## the reaction Ru(acac)2(CO)2* → Ru(CH3C(O)CC(CH3)O)(acac)(CO)2* + H* on Al-terminated RuAl(100) precovered with 14.9 Al per nm², 1.61 nm² cell, acac: acetylacetonate
harmonic transition-state theory on optB88-vdW//rev-vdW-DF2 results
remark: the same calculation in rev-vdW-DF2 missed its lab check on clean surfaces' barriers; the layer is metastable; may be too fast, as any rise to the separated fragments isn't counted
log10 of the probability of reaction per surface impingement from the gas at 300 °C: -4.7